DFT results

## monoclinic hafnium oxide (P2$_{1}$/c), C dopant on an O site paired with a Sn dopant on a Hf site (C$_{O}$–Sn$_{Hf}$), O site in a shell of 3 Hf, mean radius 2.08 Å, charge states +3 and +2 with net moments of 1 μB and 0 μB respectively
HSE06 hybrid DFT results
remark: it has rearranged away from the named sites; one charge is never the lowest (negative U); the host also self-traps holes; such barriers missed their lab check, and real ones can be far lower
classical capture barrier from the configuration-coordinate curves (hole capture at charge +2): 0.27 eV
Marcus capture barrier (hole capture at charge +2): 0.14 eV

## wurtzite gallium nitride, Li dopant on a Ga site paired with a Mg dopant on a Ga site (Li$_{Ga}$–Mg$_{Ga}$), net magnetization 2 μB (q = -1), 1 μB (q = -2)
r2SCAN meta-GGA results
remark: the pair isn't bound at some charges; from an extrapolated curve; such barriers missed their lab check, and real ones can be far lower
classical capture barrier from the configuration-coordinate curves (electron capture at charge -1): 1.40 eV
classical capture barrier from the configuration-coordinate curves (hole capture at charge -2): 0.20 eV

## 3C-silicon carbide (F$\bar{4}$3m), Sc dopant on a Si site (Sc$_{Si}$), net magnetization 0 μB (q = +1), 1 μB (q = 0)
DD-r2SCAN results
remark: the spin is unsure; may be a broken-symmetry spin state; from an extrapolated curve; such barriers missed their lab check, and real ones can be far lower
classical capture barrier from the configuration-coordinate curves (hole capture at charge 0): 0.03 eV
Marcus capture barrier (hole capture at charge 0): 0.03 eV

## corundum (alumina), Ge dopant on an Al site (Ge$_{Al}$), net magnetization 0 μB (q = +1), 1 μB (q = 0)
HSE06 hybrid DFT results
remark: one charge is never the lowest (negative U); from an extrapolated curve; such barriers missed their lab check, and real ones can be far lower
classical capture barrier from the configuration-coordinate curves (electron capture at charge +1): 0.01 eV